Task: estimate the PBEsol result for SrPbHf₂O₆ (Imm2).
Answer: mean electron mass 0.47 electron masses

Task: estimate the SG4 result for Ba2BN2Cl (R-3m).
Answer: mean electron mass 0.43 electron masses

Task: estimate the vdW-DF result for Pb₂SnMgSe₄ (Pm).
Answer: mean electron mass 0.53 electron masses

Task: estimate the r²SCAN result for Sc5C3N (P63mc) (remark: doubtful: the gap is so narrow that the bands may be inverted).
Answer: mean electron mass 0.98 electron masses

Task: estimate the WC result for Ca₂ZrPbO₆ (R3).
Answer: mean electron mass 0.73 electron masses

Task: estimate the PBEsol+D3 result for AlSbSiS (P3m1) (remark: doubtful).
Answer: mean electron mass 0.47 electron masses

Task: estimate the PBEsol result for Al₆GaP₃As₄ (R3m).
Answer: mean electron mass 0.34 electron masses

Q: What does HSE06 give for ordered CuInS₁.₅Te₀.₅ (C2)?
A: The mean electron mass is 0.13 electron masses.

Task: estimate the LAK result for ScSbO4 (Cmmm).
Answer: mean electron mass 0.37 electron masses

Task: estimate the LDA result for MgAl₂Te₄ (I4̄).
Answer: mean electron mass 0.39 electron masses

Task: estimate the HSE06 result for PbAlBHfSe₆ (R3).
Answer: mean electron mass 0.37 electron masses

Task: estimate the BLYP result for Li₂ZnGeTe₄ (I4̄).
Answer: mean electron mass 0.54 electron masses